DFT results

## pristine Cu(111), reaction acetone → C3H5O* + H* (by C-H scission), 0.88 nm² cell, gas at 10 Pa
transition-state theory on rev-vdW-DF2//r2SCAN+rVV10 results
remark: this method missed its lab check on sticking probabilities
Arrhenius parameter Ea for the rate constant from the adsorbed state at 250 °C: 0.82 eV
log10(k/s⁻¹) from the adsorbed state at 250 °C: 3.5
log10 of the back-reaction rate constant in s⁻¹ at 250 °C: 7.7
decadic logarithm of the reaction probability per incident molecule at 250 °C: -9.1

## non-crystalline Si₃N₄ with 4.3 surface NH₂ and 4.3 surface NH per square nanometer, reaction [C7H5O2]* + Ru(tmm)(CO)3 → [C7H5O2]Ru(tmm)(CO)2* + CO (Ru(tmm)(CO)3 = tricarbonyl(trimethylenemethane)ruthenium) at a full inhibitor layer of benzoic acid (bound by PhCOOH + NH2* → C7H5O2* + NH3; 4.3 per nm²), less one molecule per cell,, 1.16 nm² cell, gas at 10 Pa
transition-state theory on HSE06-D3(BJ)//r2SCAN+rVV10 results
remark: not checked against measurements; its edge-sharing tetrahedra may be unusually reactive; one patch of a glass that a learned potential made; the slab has a lower form; with estimated vibrations
Arrhenius parameter Ea for the rate constant from the adsorbed state at 250 °C: 1.96 eV
log10(k/s⁻¹) from the adsorbed state at 250 °C: -5.4
log10 of the back-reaction rate constant in s⁻¹ at 250 °C: 10.7
decadic logarithm of the reaction probability per incident molecule at 250 °C: -18.2

## hydroxylated hexagonal La2O3(0001), with 10.0 OH per nm², reaction OH* + aniline → NHPh* + H2O, 1.20 nm² cell, gas at 10 Pa
transition-state theory on r2SCAN+rVV10 results
remark: this method missed its lab check on sticking probabilities; includes a rearrangement of the surface; the slab has a lower form; the surface has many forms, and lower ones may exist
Arrhenius parameter Ea for the rate constant from the adsorbed state at 250 °C: 0.25 eV
log10 A (s⁻¹), reaction from the adsorbed state, 250 °C: 12.6
log10(k/s⁻¹) from the adsorbed state at 250 °C: 10.2

## pristine Mo(110), reaction Hf(MeCp)2Me(OMe) → Hf(MeCp)2(OMe)* + Me* (Hf(MeCp)2Me(OMe) = methoxo(methyl)bis(methylcyclopentadienyl)hafnium), 1.12 nm² cell, gas at 10 Pa
transition-state theory on optB88-vdW//r2SCAN+rVV10 results
remark: r2SCAN+rVV10 missed its lab check on sticking probabilities; crowded by its periodic images; the adsorbed molecule has a nearly broken bond; with estimated vibrations
Arrhenius parameter Ea for the rate constant from the adsorbed state at 250 °C: 0.89 eV
log10(k/s⁻¹) from the adsorbed state at 250 °C: 3.9